tetragonal AlBN2 in P-4m2, tetragonal, neutral V_N (next to 2 Al and 2 B), 32-atom cell, from the pure elements | LDA (remark: doubtful: it includes the strain energy of another functional's geometry) | E_f: 5.42 eV
(010) orthorhombic Ga4PdPtSc2 surface in Amm2, orthorhombic, 4.2 Å film | HSE | DOS near E_F (about ±0.2 eV): 0.446 states/eV per atom
(100) tetragonal Al2GaAsSb2 surface in I-4m2, tetragonal, 10.6 Å film | GGA-PBEsol | γ_surf: 0.64 J/m2
Sn6Ge5Si5 in P3m1 | r²SCAN | lattice parameter a: 4.193 angstrom | unit-cell edge length c: 27.59 angstrom